First-principles data

## CaPd2PSb in I4mm
r²SCAN results
phonon-limited resistivity at 300 K: 26.8 μΩ cm

## Ta2Ru2CN in Pm, No. 6
r²SCAN results
phonon-limited resistivity at 300 K: 120.9 μΩ cm